With SevenNet-0 (machine-learned potential), we obtain for intermetallic MgLaNi2Zn2 (space group No. 164) an incompressibility of 74 GPa.
Calculations on intermetallic SrCuGa (space group No. 194) with PET-OMAD-S (machine-learned potential) yield an incompressibility of 42 GPa.
With DFT (PBEsol), we obtain for the strontium calcium magnesium selenide SrCa3Mg2Se6 (space group No. 5) an incompressibility of 53 GPa.
With DFT (PBEsol), we obtain for Ca3BeN2O (space group No. 123) an incompressibility of 99 GPa.
With DFT (PBEsol), we obtain for intermetallic Sr8IrRu3 (space group No. 221) an incompressibility of 37 GPa.
With PET-OMat-S (machine-learned potential), we obtain for Mg3ZnS2SeTe (space group No. 6) an incompressibility of 48 GPa.
With DFT (PBEsol), we obtain for IrB2 (space group Pmmn) an incompressibility of 295 GPa.
With DFT (PBEsol), we obtain for the niobium titanium silicide NbTiSi (space group No. 69) an incompressibility of 175 GPa.